First-principles data

| compound | space group | case | functional | remark | result |
|---|---|---|---|---|---|
| ScZr4N | P-1, triclinic | neutral vacant zirconium site (14-fold site), calculated in a cell of 36 atoms | optPBE-vdW | - | electronic DOS in a window of about ±0.4 eV centered on the Fermi energy 1.056 states/eV per atom |
| Cu2GeS3 | Imm2 | Se substituting for Ge, 1 in 5 | HSE06 | doubtful: the average over energy may be far from the value at the Fermi level itself, and can even change the other way | electronic DOS in a window of about ±0.4 eV centered on the Fermi energy 0.036 states/eV per atom |
| Ni2MnFe | P4/mmm, tetragonal | - | PBEsol | - | electronic DOS in a window of about ±0.4 eV centered on the Fermi energy 1.299 states/eV per atom; spin polarization around the Fermi energy 23.43 %; largest on-site spin moment 2.319 μ_B; MAE per atom (> 0 for easy axis) 0.054 meV/atom; E_MCA/V (easy axis positive) 0.803 MJ/m³; m_L (most magnetic element) 0.021 μ_B |
| Ti3Pt | Pm-3n | Cd substituting for Ti, 8.33% Cd | TASK | - | electronic DOS in a window of about ±0.4 eV centered on the Fermi energy 0.975 states/eV per atom |